First-principles data

| compound | system | theory | remark | log10 of the site-normalized net reaction rate in s⁻¹ at 150 °C, with competing channels neglected | log10 of the site-normalized net reaction rate in s⁻¹ at 250 °C, with competing channels neglected | log10 of the site-normalized net reaction rate in s⁻¹ at 350 °C, with competing channels neglected | log10 of the site-normalized net reaction rate in s⁻¹ at 450 °C, with competing channels neglected |
|---|---|---|---|---|---|---|---|
| methylated amorphous SiO2 with 2.8 Si-CH3/nm² and 1.4 OH/nm² (model of SiOCH) | reaction OH* + phenol → OPh* + H2O, 1.45 nm² cell, gas at 10 Pa | transition-state theory on r²SCAN+rVV10 | this method missed its lab check on sticking probabilities; one patch of a glass that a learned potential made; the slab may have a lower form; with estimated vibrations | -9.1 | -7.7 | -6.7 | -5.9 |